Compound  Space group  Case  Functional  Remark  Result
monoclinic ZrO2  P21/c  F on O's site next to a vacancy of O, charge 0, spin 1/2, on the O site with 4 Zr at a mean 2.21 Å and the O site with 3 Zr at a mean 2.09 Å, about C1 symmetry, nucleus: Zr with 6 O at 2.04 to 2.31 Å, 3.33 Å from the atom with the most spin  PBEsol on HSE06 geometries  hardly checked against measurements for such a metal; much of the isotropic part may be the PAW potential's error; the isotropic part is numerically unsure by about 3 MHz; the orbital term is left out, and may be large; the isotropic part lacks core polarization  ⁹¹Zr Fermi contact term A$_{iso}$ 4.14 MHz
Sn-site As in free-standing 1T-SnS$_{2}$ single layer  -  -  dielectric-dependent range-separated hybrid r2SCAN  such values missed their lab check  (+1/0) thermodynamic transition level above the valence band edge 1.42 eV; (+1/0) thermodynamic transition level below the conduction band edge 2.17 eV; charge-state transition energy E(+1/0) on the absolute vacuum scale -6.61 eV; (0/-1) thermodynamic transition level above the valence band edge 2.13 eV; (0/-1) thermodynamic transition level below the conduction band edge 1.46 eV; charge-state transition energy E(0/-1) on the absolute vacuum scale -5.90 eV